Simulation summary

intermetallic Ti₂Al₃ (P4/m), (110) surface plane, 13.3-Å-thick slab by HSE06 → work function 3.70 eV
NiCu2 (P-3m1), (10-10) surface, 10.8 Å film by r²SCAN+rVV10 → work function 4.79 eV
PtPd (P-6m2), (11-20) surface, 9.5 Å film by r²SCAN+SOC → work function 5.06 eV
TiNi2Ga (P4/mmm), (110) surface, 8.5 Å film by r2SCAN → work function 4.28 eV
In₃AsSb₂ (C2/m), (010) surface plane, 8.9-Å-thick slab by HSE06 → work function 4.33 eV
Hf2GaN (P63/mmc), (10-10) surface, 13.8 Å film by PBEsol → work function 3.95 eV
ordered Zr₀.₅Ti₀.₅C (R3̄m), (112̄0) surface plane, 6.4-Å-thick slab by LDA → work function 3.63 eV
intermetallic MgHf₂Ni₂, (100) film, slab thickness of about 7 Å, indexed in the ordered cell, Hf atoms nearest the surface replaced with Sc by HISS → work function 3.61 eV
intermetallic YAl (Cmcm), (001) surface plane, 11.0-Å-thick slab by r2SCAN → work function 3.48 eV
nickel silicide (Ni₂Si) (P6̄2m), (101̄0) surface plane, 16.6-Å-thick slab by HSE03 → work function 4.93 eV [experiment: Ni2Si (Pnma): work function 4.94 eV]
Sc₃BC₃ (P4/mmm), (110) surface plane, 11.7-Å-thick slab by PBEsol → work function 3.85 eV
intermetallic CuIn (P6/mmm), (101̄0) surface plane, 6.1-Å-thick slab by WC → work function 3.93 eV
ordered ScIn₀.₈Ga₀.₂ (P4/mmm), (101) surface plane, 9.4-Å-thick slab by HSEsol → work function 3.64 eV
indium palladium antimonide (InPd₄Sb₃) (Imm2), (010) surface plane, 11.2-Å-thick slab by LDA → work function 4.98 eV
Zr2Pt2Ga (C2/c), (010) surface, 8.4 Å film by HSE12 → work function 3.65 eV
TeAsCl (P6₃mc), sheet, layer count 3 by r²SCAN+rVV10 (remark: doubtful) → work function 7.27 eV